Computed values

## cubic TiCoRuSn (F-43m, #216)
r²SCAN results
magnetic moment per atom: 0.00 μ_B/atom

## FrAl5S8 (C2/m)
r²SCAN results
average Fr Bader charge: 0.83 e
average Al Bader charge: 2.36 e
average S Bader charge: -1.58 e

## monoclinic Na₃Bi₂SbTe₆ (C2/m, #12)
r2SCAN+rVV10 results
Sb quadrupolar coupling constant CQ (absolute value): 19.3 MHz
max. NQR freq. (Sb): 5.74 MHz

## tetragonal HfNbRu₂ (P4/mmm, #123)
r²SCAN results
imaginary part of the interband dielectric function at 0.5 eV: 56
imaginary part of the interband dielectric function at 0.75 eV: 48
imaginary part of the interband dielectric function at 1 eV: 36
imaginary part of the interband dielectric function at 1.25 eV: 28
imaginary part of the interband dielectric function at 1.5 eV: 21
imaginary part of the interband dielectric function at 2 eV: 24

## orthorhombic YMg₄Rh (Pmma, #51)
r²SCAN results
DOS(EF): 0.59 per eV per atom

## hexagonal Er₃CuSnS₇ (P6₃, #173)
r2SCAN shifted to the HSE06 gap results
long-wavelength index of refraction: 2.61
high-frequency relative permittivity: 6.79
n(589 nm): 2.78
long-wavelength Δn: 0.006
birefringence at 589 nm: 0.019
photon energy hν at the 1 per micron onset of direct absorption: 2.73 eV

## cubic K₄TlMn₃Br₁₂ (Im-3m, #229)
r2SCAN+U+rVV10 results
Mn–Br nearest-neighbor distance: 2.55 angstrom
Tl–Br nearest-neighbor distance: 2.86 angstrom
K–Br nearest-neighbor distance: 3.82 angstrom

## monoclinic Cs₃TlIn₂I₆ (C2/m, #12)
r2SCAN+rVV10 results
average QTAIM atomic volume of Cs: 41.6 Å3
average QTAIM atomic volume of Tl: 35.0 Å3
average QTAIM atomic volume of In: 34.1 Å3
average QTAIM atomic volume of I: 57.2 Å3

## tetragonal ZrSb₂ (I4/mcm, #140)
r²SCAN results
plasma frequency ωp: 1.56 eV
vF,rms: 4.36 ×10⁵ m/s
ρ·λ: 91.5 ×10⁻¹⁶ Ω m²
lowest Drude plasma frequency: 1.51 eV
ωp,max: 1.64 eV
ρλ product along the best axis: 80.1 ×10⁻¹⁶ Ω m²

## Sc2PdGa (P4/mmm)
r²SCAN results
imaginary part of the interband dielectric function at 0.5 eV: 31
imaginary part of the interband dielectric function at 0.75 eV: 43
imaginary part of the interband dielectric function at 1 eV: 37
imaginary part of the interband dielectric function at 1.25 eV: 30
imaginary part of the interband dielectric function at 1.5 eV: 23
imaginary part of the interband dielectric function at 2 eV: 13

## monoclinic Cu₅Au₂Zn₂ (C2, #5)
r²SCAN results
3d-projected electron count per Cu site in the occupied bands: 9.8
EF-referenced center of mass of the occupied Cu 3d partial DOS: -2.86 eV
5d-projected electron count per Au site in the occupied bands: 9.8
EF-referenced center of mass of the occupied Au 5d partial DOS: -5.22 eV
3d-projected electron count per Zn site in the occupied bands: 10
EF-referenced center of mass of the occupied Zn 3d partial DOS: -7.81 eV

## cubic Ir₃InB (Pm-3m, #221)
r²SCAN results
wavelength of the dip in R(λ): 630 nm
reflectivity at the dip wavelength: 49 %